{"compound": "Rb2BaGeTe4", "space_group": "#19", "method": "r2SCAN+rVV10", "theoretical density [g/cm³]": 4.72, "ΔE vs. competing phases [meV per atom]": 19, "E_coh per atom [eV per atom]": 3.34}
{"compound": "MgTiNbN3", "space_group": "P63mc", "method": "r²SCAN", "theoretical density [g/cm³]": 5.73, "ΔE vs. competing phases [meV per atom]": 9, "E_coh per atom [eV per atom]": 6.07, "DOS at the Fermi level [per eV per atom]": 0.03}